Calculated properties

| Compound | Space group | Functional | Remark | Result |
|---|---|---|---|---|
| V6CrMn2 | C2/m, No. 12 | r²SCAN | - | average QTAIM charge of V 0.26 e; average QTAIM charge of Cr -0.16 e; average QTAIM charge of Mn -0.71 e |
| DyFe2Si2 | I4/mmm | r²SCAN | 4f moments left out | log-log slope of magnetic moment versus volume 0.71; bulk modulus under hydrostatic loading 129 GPa |
| V3Cr2B6 | Cmmm, No. 65 | r²SCAN | - | V 3d projected DOS at the Fermi level (states/eV per V atom) 0.96; Cr 3d projected DOS at the Fermi level (states/eV per Cr atom) 1.08; B 2p projected DOS at the Fermi level (states/eV per B atom) 0.072 |
| RbBaMoF6 | P-31c, No. 163 | r2SCAN+U shifted to the HSE06 gap | - | ordinary-ray index of refraction at a wavelength of 589 nm 1.54; refractive index n in the crystallographic c direction at λ = 589 nm 1.51 |